{"compound": "Ge-doped Σ3 (112)[11̄0] symmetric tilt grain boundary in bcc W", "system": "most favorable segregation site, 1 solute per 0.74 nm²", "method": "DFT (r2SCAN)", "d_min(Ge-W) at the Ge solute [Å]": 2.70, "Bader charge of the Ge solute [e]": -0.47, "Ge solute Voronoi volume [Å³]": 16.2}